Compound, Space group, Case, lab value, Functional, Remark, Result
InNbO4, P2/c, -, -, WC, -, E_form -2.34 eV atom⁻¹
Hg3SSeTe, Cm, -, -, SevenNet-0 (machine-learned potential), -, GH 8.30 GPa; Hill Young's modulus EH 23.24 GPa; VRH Poisson's ratio 0.400; polycrystalline longitudinal sound velocity 2.598 km s⁻¹; shear sound speed (polycrystalline) 1.060 km s⁻¹; elastic-constant Debye temperature TD 113.1 K
K2PbSe2O8, R-3m, -2.4% biaxial (11-20) strain at constant perpendicular cell length, -, DFT (PBEsol), -, E_strained − E_unstrained 5.912 meV atom⁻¹; average in-plane stress (tensile positive) -2.823 GPa
tetragonal YC2, I4/mmm, -1% biaxial strain in the (001) plane, -, HISS, -, density of states within about 0.2 eV of the Fermi energy 0.213 states/eV per atom; average Fermi velocity 10.91 10⁵ m/s; E_strained − E_unstrained 2.434 meV atom⁻¹; average in-plane stress (tensile positive) -2.850 GPa
MgHg3RhNi, C2/m, pressurized to 4 GPa, -, r2SCAN meta-GGA, -, lowest optical-branch frequency at the BZ center (negative for an imaginary mode) 21.90 1/cm
magnesium sulphide, Pmmn, -, MgS (Fm-3m): density = 2.66 g/cm³ (calculated from X-ray cell), r2SCAN meta-GGA, -, theoretical density 1.918 g/cm³; ⟨dNN⟩ 2.439 Å; lattice parameter a 4.045 Å; length of lattice vector b 12.43 Å; length of lattice vector c 5.824 Å; mean distance d_avg of the 4 nearest atoms from the Mg site 2.451 Å
V2Ir3In, P4/mmm, -, -, MACE-MPA-0 (machine-learned potential), -, GH 88.66 GPa; Hill Young's modulus EH 234.1 GPa; C11 383.3 GPa; C12 112.7 GPa; C13 160.8 GPa; C33 318.8 GPa
NiSi2, Cmce, -, NiSi2 (Fm-3m): formation enthalpy = -86.5 kJ/mol (298 K), PET-OMat-S (machine-learned potential), -, E_form -0.33 eV atom⁻¹
rhombohedral aluminium carbide, -, -, band gap = 3.0 eV (approximate value), DFT-LDA, -, calculated energy gap 1.30 eV
Ti6VMoC4, R3m, -, -, DFT (PBEsol), without LO-TO splitting, top zone-centre optical mode 742 1/cm
La7In, Fm-3m, +3% uniaxial strain along [110], -, AM05, -, density of states within about 0.2 eV of the Fermi energy 1.276 states/eV per atom; E_strained − E_unstrained 3.971 meV atom⁻¹; uniaxial stress (tension positive) 1.168 GPa
Cs2SnCl4IBr, I4mm, -, -, HSE06 hybrid DFT, -, calculated energy gap 2.82 eV